Compound  Space group  System  Method  Remark  Isotropic ¹⁷O hyperfine coupling a [MHz]  Axial ¹⁷O hyperfine coupling b (A∥ = a + 2b) [MHz]
α-quartz SiO2  P3221, no. 154  phosphorus incorporated on the silicon sublattice complexed with boron incorporated on the silicon sublattice, charge -1, spin 1/2, about C1 symmetry, nucleus: O with 1 P at 1.61 Å and 1 Si at 1.62 Å, 1.61 Å from the atom with the most spin, the higher in isotropic coupling's size of 2 such  r2SCAN on HSE06 geometries  this charge is never the stable one; in a test radical the isotropic part was over 25% off the all-electron value  -28.6  -4.59
ferroelectric orthorhombic HfO2  -  missing oxygen atom, charge +1, spin 1/2, on the O site with 3 Hf at a mean 2.10 Å, about C1 symmetry, nucleus: O with 3 Hf at 2.01 to 2.19 Å, 3.73 Å from the atom with the most spin  r2SCAN on HSE06 geometries  the electron may be partly the host's own; in a test radical the isotropic part was over 25% off the all-electron value  -9.49  -2.57